First-principles data

Q³ α-cristobalite SiO2(101) surface (4.9 SiOH nm⁻²), band of the Ru-O stretch of O bonded to C and Ru (mixed with the skeletal bend at Ru bonded to four O; one mode per cell) at the reacting site after the step O-Ru(C5H5)* + HCOOH → O-Ru(O2CH)* + CpH (earlier: RuCp2 binds at O-H and loses Cp as CpH), cell area 1.6 nm² | r2SCAN+rVV10 (remark: not checked against measurements; the product may have lower forms; less sure, as it couples to atoms that were held) | integrated IR absorption intensity per cell, polarised along the surface normal 17 km/mol